Computed values

Task: estimate the HSE06 ΔSCF on r2SCAN geometries result for a defect pair of a tin atom occupying a silicon lattice site and lithium in an interstitial position (Sn_Si–Li_i) in alpha-quartz SiO2 (charge +1, atom: Li with 4 O at 1.96 to 1.97 Å and 1 Si at 2.57 Å, part of the defect) (remark: such values missed their lab check, which had only other elements).
Answer: core-level Li 1s binding-energy shift (relative to interstitial Li at charge +1) -0.38 eV

Task: estimate the r2SCAN ΔSCF result for a defect pair of a lithium atom occupying a zinc lattice site and a tin atom occupying an indium lattice site (Li_Zn–Sn_In) in ZnGaInO4 [P2/m] (Ga and Zn ordered in rows, charge 0, on the In site with 6 O at 2.17 to 2.23 Å, atom: Li with 5 O at 1.96 to 2.42 Å, part of the defect) (remark: such values missed their lab check, which had only other elements).
Answer: core-level Li 1s binding-energy shift (relative to Li on Zn's site at charge -1) 0.34 eV, initial-state part of the Li 1s shift (relative to Li on Zn's site at charge -1) 0.33 eV and final-state (screening) part of the Li 1s shift (relative to Li on Zn's site at charge -1) 0.01 eV

Q: What does HSE06 ΔSCF on r2SCAN geometries give for a defect pair of a lithium atom occupying a zinc lattice site and a tin atom occupying a zinc lattice site (Li_Zn–Sn_Zn) in wurtzite ZnO [P63mc] (charge +1, atom: Li with 4 O at 1.91 to 2.07 Å, part of the defect) (remark: such values missed their lab check, which had only other elements)?
A: The core-level Li 1s binding-energy shift (relative to Li on Zn's site at charge -1) is 1.07 eV.